tetragonal MgCdZnF₆ (magnesium cadmium zinc fluoride) (space group P4₂nm, tetragonal), (110)-oriented surface by r²SCAN → E_surf 0.62 J m⁻²
orthorhombic Zn(NH₂)F (space group Pmm2, orthorhombic), scheme: MBD-FI, parts: layers by HSE06+MBD-FI (on r2SCAN+rVV10's structures) → HSE06+MBD-FI exfoliation energy 38.4 meV Å⁻²
Y2PtTe2 (space group R-3m) by r²SCAN → G 9 GPa, modulus of elasticity in tension 24 GPa
CsTh2AsP2 (space group P-3m1) by r2SCAN+rVV10 → mass density 6.48 g/cc, energy relative to competing phases 34 meV atom⁻¹, crystal binding energy relative to isolated atoms 5.26 eV/atom
rhombohedral Ta₂CBi₂ (0001) surface (space group R-3m, rhombohedral) by r2SCAN+rVV10 → E_surf 0.20 J m⁻²
tetragonal MoO₃ (molybdenum oxide) (space group P-42₁c, tetragonal) by r2SCAN+U → G 31 GPa, modulus of elasticity in tension 73 GPa
Co5Au2Al6 (space group P4/mmm) by r²SCAN → average volume per atom 12.5 Å3/atom
tetragonal MgCoPt₂ intermetallic (space group P4/mmm, tetragonal) by r²SCAN → magnetization M 0.00 μB/atom
monoclinic CaMgMo₂O₈ (calcium magnesium molybdenum oxide) (space group C2/m, monoclinic) by HSE06 → magnetization M 0.00 μB/atom
orthorhombic Ag₂SnTe₃ (silver tin telluride) (space group Imm2, orthorhombic), (010)-oriented surface by r2SCAN+rVV10 → WF 4.82 eV
rhombohedral Ti₁₅P₂S₃₁ (space group R3m, rhombohedral) by HSE06+D3 → magnetization M 0.00 μB/atom
rhombohedral Ni₂Si₃P₃ (space group R-3, rhombohedral) by r²SCAN → mass density 4.03 g/cc, energy relative to competing phases 104 meV atom⁻¹, crystal binding energy relative to isolated atoms 4.44 eV/atom, electronic density of states at the Fermi level N(EF) 0.12 per eV per atom
monoclinic La₂NSeF (100) surface (space group P2₁/m, monoclinic) by r²SCAN → ionisation energy 4.39 eV
ScHfZrAl (space group Pmmm) by r²SCAN → magnetization M 0.00 μB/atom
cubic AsTe (space group Fm-3m, cubic) by r2SCAN+rVV10 → magnetization M 0.00 μB/atom
hexagonal Sr₃Ca₂As₃ (strontium calcium arsenide) (space group P6₃/mcm, hexagonal) by r2SCAN+rVV10 → average volume per atom 28.9 Å3/atom